First-principles data

We ran SG4 on the (010) La2PtGa surface (P21/m, No. 11) (10.8 Å film) and found that its near-Fermi-level density of states (DOS, window half-width ≈ 0.2 eV) is 0.987 states/eV per atom. We ran r2SCAN on TiTa2Ru4Al (R-3m, No. 166) and found that its near-Fermi-level density of states (DOS, window half-width ≈ 0.2 eV) is 0.418 states/eV per atom.